Within HSE06, interstitial H in a non-crystalline In-Al-Zn mixed oxide (In:Al:Zn = 3:1:2 by moles of metal) (EF at the CBM, referenced to ½H₂) (remark: a learned potential made the glass; not checked against measurements) is found to have a site-to-site standard deviation of the formation energy in charge state +1 of 0.26 eV and a site-to-site spread (1σ) in the formation energy of the -1 state with only the hydride counted for the -1 state of 0.25 eV.